{"formula": "O-deficient monoclinic ZrO2 (P21/c) with 1.56% of O sites vacant and uncompensated", "case": "Zr32O63 cell, energetically most favorable orientation of this phase when held to the polar phase's (111) plane at 0% equibiaxial strain", "xc": "GGA-PBEsol", "remark": "not checked against measurements; the monoclinic phase is strongly distorted", "mean static relative permittivity at constant strain": 26.0, "low-frequency clamped dielectric constant normal to the film, long axis at about 55° and twofold axis at about 55° to the normal, normal within its acute angle": 22.9, "tr(ε_∞)/3": 5.51, "lowest principal low-frequency permittivity at constant strain, electronic plus ionic": 17.9, "intermediate principal low-frequency dielectric constant at constant strain, ionic plus electronic": 24.7, "highest principal component of the static clamped-strain permittivity": 35.5}
{"formula": "gaseous Mo(CO)(PF3)", "case": "name: carbonyl(trifluorophosphine)molybdenum", "xc": "ωB97M-V//ωB97X-D3(BJ)", "remark": "a ground state's spin is unsure", "multiplicity of the electronic ground state": 3}
{"formula": "near-interfacial V_O in an amorphous Al2O3/InGaZn4O7 bilayer, both layers amorphous", "case": "0.4 Å from interface 2 in a-Al2O3, coordinated by 2 Al and 1 In", "xc": "r²SCAN", "remark": "one site in one model; one charge is only metastable; the same calculation in HSE06 missed its lab check", "(+1/0) charge transition level above the VBM of amorphous InGaZn4O7 [eV]": 1.38}
{"formula": "isolated neutral Ne–Cs diatomic system", "case": "lowest electronic state found, relative to the separated-atom limit", "xc": "scalar-relativistic ωB97M-V", "remark": "not checked against measurements", "energy relative to the separated atoms at R = 0.6 Å [eV]": 622.5, "energy relative to the separated atoms at R = 0.7 Å [eV]": 388.7, "energy relative to the separated atoms at R = 0.8 Å [eV]": 242.0, "energy relative to the separated atoms at R = 0.9 Å [eV]": 150.3, "energy relative to the separated atoms at R = 1 Å [eV]": 95.36, "energy relative to the separated atoms at R = 1.1 Å [eV]": 62.53}